rhombohedral lithium indium niobium oxide (LiIn2NbO6) in R3, No. 146 | DFT (PBEsol) | Debye temperature from elastic wave velocities 402.6 K
rhombohedral In3Ga2AsSb4 in R3m, No. 160 | PET-MAD-S 1.6 (machine-learned potential) | volume per atom 31.2 Å³ per atom
monoclinic strontium zinc fluoride (SrZn2F6) in C2/m, No. 12, under biaxial strain of -1.2% in the (001) plane | DFT (PBEsol) | computed energy gap 4.46 eV
Au2CdGeSe2S2 in P1 | MACE-MPA-0 (machine-learned potential) (remark: without LO-TO splitting) | maximum zone-center phonon frequency (no LO-TO splitting) 354 cm⁻¹
Au2SiSe3 in Cc | AM05 | volume per atom 23.8 Å³ per atom
Ga3BP3Sb in Amm2 | rev-vdW-DF2 | ΔH_f -0.19 eV/atom
trigonal strontium calcium fluoride (SrCa2F6) in P-31m, No. 162 | DFT (r2SCAN) | computed lowest direct band-gap energy E_dir 7.464 eV
rhombohedral YC3O6H3 in R3m, No. 160 | DFT (PBEsol) | lowest q = 0 optical phonon frequency ν_opt (minus sign if imaginary) 135.9 cm⁻¹ | mean high-frequency relative permittivity 3.184 | long-wavelength index of refraction (isotropic average) 1.784 | refractive index difference n_e − n_o -0.008
tetragonal Mg-Ta-Zr compound MgTa2Zr in P4mm, No. 99 | DFT (PBEsol) | ΔH_f 0.19 eV/atom
hexagonal Sc2PBi in P63/mmc, No. 194, at 2 GPa | DFT (r2SCAN) | DOS near E_F (about ±0.2 eV) 0.448 states/eV per atom
tetragonal B3N2As in I-4m2, No. 119 | PBEsol on HSE06 bands + SOC | mobility of holes parallel to the basal plane at T = 300 K 125.5 cm2/V·s | hole mobility parallel to c at T = 300 K 5.579 cm2/V·s | hole mobility parallel to the applied stress at 300 K 5.579 cm2/V·s | μ_p (⊥ stress, avg., 300 K) 125.5 cm2/V·s
cubic Ta-Zn-Rh-Al compound TaZnRhAl in F-43m, No. 216 | hybrid DFT (HSE06) | volume per atom 15.0 Å³ per atom
trigonal BaSWO6 in P3, No. 143 | MS0 | ΔH_f -2.16 eV/atom
monoclinic NbZrS2Te2 in Cm, No. 8 | rVV10 | volume per atom 25.6 Å³ per atom
tetragonal Co-Cu compound Co3Cu in I4/mmm, No. 139 | MACE-MPA-0 (machine-learned potential) (remark: without LO-TO splitting) | maximum zone-center phonon frequency (no LO-TO splitting) 235 cm⁻¹
zinc oxide (ZnO), +1.8% [1-100]/[11-20] shear strain | hybrid DFT (HSE06) | computed lowest direct band-gap energy E_dir 2.473 eV [expt.: unstrained ZnO (P63mc): band gap = 3.37 eV (300 K)]
monoclinic Cd3HgZn2Te3Se3 in Cm, No. 8 | DFT (r2SCAN) | volume per atom 29.8 Å³ per atom
Hg2Mg2Se3Te in P-4m2, -0.8% biaxial strain in the (100) plane | DFT (r2SCAN) | computed energy gap 0.58 eV
MnGeO3 in Pmma | r²SCAN+rVV10 (remark: not the ground state; without LO-TO splitting) | maximum zone-center phonon frequency (no LO-TO splitting) 793 cm⁻¹
tetragonal copper zinc lead selenide (Cu2ZnPbSe4) in I-4, No. 82, at 6 GPa | PET-OMat-S (machine-learned potential) (remark: without LO-TO splitting) | maximum zone-center phonon frequency (no LO-TO splitting) 239 cm⁻¹
Cu3Au-type PtNi3, under biaxial strain of +1.5% in the (001) plane | WC | magnetic moment per atom 0.60 μB/atom [expt.: unstrained PtNi3 (Cu3Au type (L1_2), ordered, Pm-3m): saturation moment per atom = 0.38 μB (annealed, ordered; extrapolated to 0 K)]
rhombohedral calcium iridium boride (Ca2IrB) in R3m, No. 160 | DFT (PBEsol) (remark: without LO-TO splitting) | maximum zone-center phonon frequency (no LO-TO splitting) 573 cm⁻¹
hexagonal Si3As4 in P63/m, No. 176 | BEEF-vdW | ΔH_f 0.24 eV/atom
trigonal Sr2SCl2 in P-3m1, No. 164, same cell size and shape as Ca2SCl2 | rVV10 (remark: without LO-TO splitting) | maximum zone-center phonon frequency (no LO-TO splitting) 273 cm⁻¹